First-principles data

compound	symmetry	case	method	remark	result
methyl-terminated amorphous SiO2 with residual OH (2.8 Si-CH3 and 1.4 OH per nm²), a model of SiOCH	-	reaction O-H* + TaCl5 → O-TaCl4* + HCl, 1.45 nm² cell	optB88-vdW//r²SCAN+rVV10	r2SCAN+rVV10 missed its lab check on barriers; one patch of a glass that a learned potential made; the slab may have a lower form	activation barrier (from the adsorbed state) 0.59 eV; transition-state energy (relative to the separated reactants) -0.43 eV
bare Pt(111) surface	-	MoO2Cl2 adsorbed on a full inhibitor layer of butanethiol (bound by BuSH → C4H9S* + ½ H2; 5.4 per nm²), 1.67 nm² cell	r²SCAN+rVV10	-	shortest distance from the molecule's Mo to an inhibitor's H 3.10 Å; height of the precursor's Mo above the undisturbed layer's top heavy atom 1.7 Å; net Bader charge of the adsorbed molecule -0.30 e
the sublimation Zn2(S2CNEt2)2(Et)2(s) → Zn2(S2CNEt2)2(Et)2(g)	-	molecular crystal, space group P21/c, 2 formula units per primitive cell	rev-vdW-DF2	this method missed its lab check on differences between like compounds	change in zero-point energy on sublimation -1.9 kJ/mol
monoclinic hafnium oxide	No. 14	rhodium substitutional on hafnium (Rh_Hf), net spin 1 μB at charge -2 and 0 μB at charge -3, in a metastable form at charge -2	DFT-r2SCAN	such energies were too low in their lab check	vertical emission energy if radiative (electron capture at charge -2) 0.40 eV; vertical photoionization energy (electron release from charge -3) 2.14 eV